crystal; system; functional; remark; log10 of the rate coefficient in s⁻¹ for crossing the barrier out of the adsorbed state at 100 °C; log10 of the rate coefficient in s⁻¹ for crossing the barrier out of the adsorbed state at 200 °C; log10 of the rate coefficient in s⁻¹ for crossing the barrier out of the adsorbed state at 300 °C; log10 of the rate coefficient in s⁻¹ for crossing the barrier out of the adsorbed state at 400 °C
α-cristobalite SiO2(101) surface with a single-silanol density of 4.9 nm⁻²; "reaction Al-O-H* + Hf(NMe2)4 → Al-O-Hf(NMe2)3* + HNMe2 (next cycle's ligand exchange; following O-H* + AlMe3 → O-AlMe2* + CH4 and then O-AlMe2* + H2O → O-AlMe(OH)* + CH4 and then O-AlMe(OH)* + H2O → O-Al(OH)2* + CH4; the grafted Al is bonded to one O and one OH of the surface), 1.63 nm² slab cell"; transition-state theory on HSE06-D3(BJ)//r2SCAN+rVV10; "r2SCAN+rVV10 missed its lab check on barriers; a barrierless path may exist; a higher saddle may lie on the way; a lower path may exist; other bonds change too; the products lie above the transition state"; 4.6; 6.4; 7.5; 8.3